{"compound": "rhombohedral WVHfC2", "space_group": "R3m, No. 160", "method": "PET-OMAD-S (machine-learned potential)", "formation enthalpy [eV per atom]": -0.5}